Computed values

A neutral missing Se atom (site 1 of 3) in Ga4TeSe3 [P3m1] (simulation box of 32 atoms) was studied in PBE+D3(BJ), where its mean outward relaxation of the nearest neighbours around the defect equals -0.162 Å and its maximum host-atom displacement Δr_max equals 0.164 Å.

A neutral missing Mo atom (next to 6 Se) in WMo3S4Se4 [P3m1] (simulation box of 36 atoms) was studied in PBE+D3(BJ), where its mean outward relaxation of the nearest neighbours around the defect equals -0.104 Å and its maximum host-atom displacement Δr_max equals 0.116 Å.

Within DFT-PBE, a neutral missing S atom (site 5 of 5) in HgZn5S5Te [P3m1] (simulation box of 36 atoms) is found to have a mean outward relaxation of the nearest neighbours around the defect of -0.324 Å and a maximum host-atom displacement Δr_max of 2.197 Å.

Within DFT-PBEsol, a neutral missing Nb atom in TiNbC [P3m1] (simulation box of 27 atoms) is found to have a mean outward relaxation of the nearest neighbours around the defect of 0.048 Å and a maximum host-atom displacement Δr_max of 0.091 Å.

A neutral missing Ag atom in AgHgAsS3 [Cc] (simulation box of 36 atoms) was studied in DFT (r2SCAN), where its mean outward relaxation of the nearest neighbours around the defect equals 0.127 Å and its maximum host-atom displacement Δr_max equals 0.577 Å.

A neutral Ru-on-Ti antisite in TiNbRu4Al2 [R-3m] (32-atom cell) was studied in DFT (r2SCAN), where its mean outward relaxation of the nearest neighbours around the defect equals -0.020 Å and its maximum host-atom displacement Δr_max equals 0.021 Å.

Within DFT-PBEsol, a neutral missing Ga atom (6-fold site) in InGa2AlO6 [Cm] (simulation box of 30 atoms) is found to have a mean outward relaxation of the nearest neighbours around the defect of 0.284 Å and a maximum host-atom displacement Δr_max of 0.653 Å.

A neutral missing O atom (site 4 of 4) in MgZn3O4 [Pm] (simulation box of 32 atoms) was studied in DFT-PBEsol, where its mean outward relaxation of the nearest neighbours around the defect equals -0.147 Å and its maximum host-atom displacement Δr_max equals 0.257 Å.